Q: What does r²SCAN+rVV10 give for the (10-10) surface of WCoGe (space group P-62m) (15.6 Å film)?
A: The workfunction is 4.49 eV.

Q: What does r²SCAN give for Ag substituting for Pd (site 2 of 2) in D022 TaPd3 (space group I4/mmm) (1 in 27)?
A: The substitution energy E$_{sub}$ is 1.22 eV.

Q: What does evGW@r²SCAN give for Sr3SeTeS (space group C2/m, monoclinic)?
A: The calculated band gap is 3.58 eV.

Task: estimate the GGA-PBEsol result for Sc$_5$RuAu$_4$(110) surface (space group P4/mmm, No. 123) (9.3 Å film).
Answer: workfunction 3.76 eV

Task: estimate the GGA-PBEsol result for Mn$_6$Fe$_3$Co$_2$Ge (space group Cmmm, No. 65).
Answer: volume 11.2 Å3/atom

Task: estimate the LDA result for Zn$_2$HgS$_3$ (space group P1, No. 1).
Answer: volume 18.5 Å3/atom

Q: What does SG4 give for Au substituting for Pt in Mg2LaPt2 (space group I4/mmm) (1 in 10)?
A: The electronic density of states near the Fermi level (within about 0.4 eV) is 0.482 states/eV per atom.

Task: estimate the GGA-PBEsol result for Y$_6$AuAg$_5$ (space group P2/m, No. 10) (remark: doubtful: it relaxed to a cell whose proportions differ from the given one's by over 8%).
Answer: bulk modulus B 79 GPa

Q: What does GGA-PBEsol give for Mo$_{2}$AlTaNb$_{4}$ (space group P4/mmm, no. 123) (remark: doubtful)?
A: The E$_{mix}$ (ref. Nb$_2$AlMo and Nb$_2$TaMo, both Fm$\bar{3}$m) is -26.62 meV atom⁻¹.

Task: estimate the PET-OMat-S+D3(BJ) (machine-learned potential) result for Pt4Ag2SeS5 (space group Cm).
Answer: transverse acoustic velocity v$_T$ in polycrystalline form 1.690 km/s and Debye temperature (elastic) 214.8 K

Task: estimate the HSE result for a neutral S interstitial ($\mathrm{S_{i}}$) in LaAuS$_2$ (space group Pmma, No. 51) (32-atom cell, from the pure elements) (remark: doubtful: it includes the strain energy of another functional's geometry).
Answer: defect formation enthalpy ΔH$_f$ 0.74 eV

Q: What does LDA give for an atomically thin sheet of Ni$_5$AlSe$_2$ (space group I4/mmm, No. 139) (1 layer)?
A: The workfunction is 4.71 eV.